DFT results

Task: estimate the DFT (PBEsol) result for GeSi2N4 (Pm) (at 10 GPa).
Answer: cell volume per atom 11 Å³/atom

Task: estimate the DFT-LDA result for TaNbP2 (Imm2) (+1% biaxial strain in the (010) plane) (remark: without LO-TO splitting).
Answer: highest optical phonon frequency at Γ 399 cm^-1